r2SCAN meta-GGA run on CaIrO4 (space group P21) finished: bulk elastic modulus = 118 GPa
r2SCAN meta-GGA run on PbBiAlTiO₆ (space group R3m, rhombohedral) finished: bulk elastic modulus = 128 GPa
r2SCAN meta-GGA run on KTi₄N₅ (space group R3̄m, rhombohedral) finished: bulk elastic modulus = 199 GPa
r2SCAN meta-GGA run on KNa₂Cu₃P₂ (space group R3̄m, rhombohedral) finished: bulk elastic modulus = 39 GPa
r2SCAN meta-GGA run on RuOF₂ (space group Cmmm, orthorhombic) finished: bulk elastic modulus = 65 GPa
r²SCAN+rVV10 run on HgInPSe (space group R3m, rhombohedral) finished: bulk elastic modulus = 62 GPa
DFT (PBEsol) run on TaIr4Ga3 (space group I4/mmm) finished: bulk elastic modulus = 254 GPa
r2SCAN meta-GGA run on Ba₄Sb₂O (space group I4mm, tetragonal) finished: bulk elastic modulus = 35 GPa
r2SCAN meta-GGA run on TlSbF₆ (space group R3̄, rhombohedral) finished: bulk elastic modulus = 20 GPa
r2SCAN meta-GGA run on Ba₅In₃HfTa₃O₁₈ (space group P1, triclinic) finished: bulk elastic modulus = 164 GPa
r²SCAN+U run on NiGe(OH)₆ (space group R3̄, rhombohedral) finished: bulk elastic modulus = 97 GPa
r²SCAN+U run on KNaBaCu₄O₈ (space group Pmmn, orthorhombic) finished: bulk elastic modulus = 57 GPa
r2SCAN meta-GGA run on Al₁₂Ge (space group R3̄, rhombohedral) finished: bulk elastic modulus = 89 GPa
r²SCAN+U run on CaMnTeO₆ (space group P312, trigonal) finished: bulk elastic modulus = 116 GPa
r2SCAN meta-GGA run on HgBe₃Te₄ (space group I4̄2m, tetragonal) finished: bulk elastic modulus = 54 GPa
r2SCAN meta-GGA run on CuTaO₃ (space group C2/m, monoclinic) finished: bulk elastic modulus = 62 GPa
r2SCAN meta-GGA run on NaLaRuH₆ (space group F4̄3m, cubic) finished: bulk elastic modulus = 62 GPa
r²SCAN+U run on Cs₂KCrF₆ (space group Fm3̄m, cubic) finished: bulk elastic modulus = 41 GPa
r2SCAN meta-GGA run on Li₄HfS₄ (space group Pnma, orthorhombic) finished: bulk elastic modulus = 33 GPa
r2SCAN meta-GGA run on CrZr2VN4 (space group Imma) finished: bulk elastic modulus = 240 GPa
r2SCAN meta-GGA run on SrSiC3 (space group P6/mmm) finished: bulk elastic modulus = 110 GPa
r²SCAN+rVV10 run on In₂Ga₇AlAs₁₀ (space group P1, triclinic) finished: bulk elastic modulus = 72 GPa
r2SCAN meta-GGA run on Pd₃Pb₃Bi₄ (space group Cmcm, orthorhombic) finished: bulk elastic modulus = 68 GPa
r²SCAN+rVV10 run on Na₂Au (space group I4/mcm, tetragonal) finished: bulk elastic modulus = 28 GPa